First-principles data

Formula, Symmetry, Case, Theory, Remark, Result
clean 2×1-reconstructed Si0.25Ge0.75(001) surface, -, "band of the Si-H stretch of SiH2 bonded to C and Si (2 modes per cell) at the reacting site after the step SiH3CH3(g) → SiH2CH3* + H* (at the two atoms of one dimer (bare Si and bare Si)), 2.5 nm² per periodic cell", PBEsol, not checked against measurements; the product may have lower forms, infrared band strength per cell for out-of-plane polarisation 18 km/mol
monoclinic hafnia, "P21/c, monoclinic", "lanthanum–copper defect pair (La_Hf–Cu_i), charge state +2", r2SCAN, such values missed their lab check, O 1s binding energy shift relative to defect-free bulk in the initial-state approximation (single atom 5.4 Å from the defect centre) 0.62 eV
one Co atom adsorbed on two Re monolayers grown pseudomorphically on Ru(0001), -, -, r²SCAN+rVV10, the added element's arrangement is assumed, minimum adatom–Re distance at the TS of the lowest-barrier hop 2.42 angstrom; height above the topmost atom of the clean surface at the saddle point of the lowest-barrier hop 1.98 angstrom; Bader charge at the saddle point of the lowest-barrier hop 0.15 e; magnitude of the adatom's Hirshfeld spin moment at the transition state of the lowest-barrier hop 2.10 Bohr magnetons
(100) facet of LiF, -, "ligand transfer F* + SiCl3(CH3) → Cl* + SiFCl2(CH3), which hands Cl to a top Li atom (originally bonded to 5 F), 1.18 nm² slab cell", r²SCAN+rVV10, this method missed its lab check on barriers; a lower path may exist, activation energy from the adsorbed state 0.95 eV; ΔETS (relative to the separated reactants) 0.55 eV; reverse barrier from an intermediate 0.08 eV
the gas-phase dissociative ionization e⁻ + LaH(NMe2)2 → La(NMe2)2⁺ + H + 2 e⁻, -, -, ωB97M-V//ωB97X-D3(BJ), not checked against measurements, reaction threshold energy from thermochemistry at 0 K 7.55 eV
In-Ga-O in the amorphous phase (In:Ga at. ratio 1:5), -, "Ga atom (bonded to 5 O; 3.53 Å from the defect) at an O vacancy (charge 0; the missing O was bonded to 1 In and 2 Ga; nearest metals In at 1.8 Å, Ga at 1.8 Å, Ga at 3.0 Å, Ga at 3.1 Å and Ga at 3.5 Å)", LAK on r²SCAN geometries, such values missed their lab check; a learned potential made the glass, ⁷¹Ga C_Q 10.2 MHz
reaction Co(CO)3(NO)* → Co(CO)2(NO)* + CO* on the Al/Co termination of CoAl(110) precovered by CH3 at 4.4 per nm², -, slab cell with a surface area of 0.91 nm², harmonic transition-state theory on rev-vdW-DF2, "this method missed its lab check on clean surfaces' barriers; the layer rearranges into a higher form than its reference, and a lower one may exist; the saddle has no imaginary mode on a rigid slab; may be too fast, as any rise to the separated fragments isn't counted; further bonds break past the saddle", decadic logarithm of the forward rate coefficient in s⁻¹ at 200 °C 12.3; decadic logarithm of the forward rate coefficient in s⁻¹ at 300 °C 12.3; decadic logarithm of the forward rate coefficient in s⁻¹ at 400 °C 12.3
α-cristobalite SiO2(101) with a single-silanol density of 4.9 nm⁻², -, "reaction O-GaEt2* + H → O-GaEt(CH2CH2)* + H2 (hydrogen abstraction by a radical; following O-H* + GaEt3 → O-GaEt2* + C2H6; the grafted Ga is bonded to one O and one OH of the surface), A_cell = 1.63 nm²", r²SCAN+rVV10, not checked against measurements, "activation energy from the adsorbed state 0.10 eV; ΔETS (vs. separated reactants) 0.07 eV; reverse activation barrier Ea,r with respect to the adsorbed products 0.49 eV; overall kinetic barrier (largest E_later − E_earlier over all pairs of states, counting desorption) 0.10 eV"